Simulation summary

* rhombohedral ZrSc3Na3Se8 [R-3m]: r²SCAN electron mass m* in the basal (ab) plane 0.72 m_0, electron mass parallel to the c-axis 1.7 m_0
* orthorhombic RuSi [Pnma]: r²SCAN interband ε2 at 3 eV 17, interband ε2 at 5 eV 8.5
* CaCF [C2/m]: r²SCAN shifted to the HSE06 gap static refractive index n(0) 1.72, clamped-ion dielectric permittivity ε(∞) 2.95, real part of the complex refractive index at 589 nm 1.75, long-wavelength Δn 0.188, birefringence value (Δn) at λ = 589 nm 0.210, Vd 35
* tetragonal Zn2Pt2Sr [I4/mmm]: r²SCAN density of states at the Fermi level 0.32 per eV per atom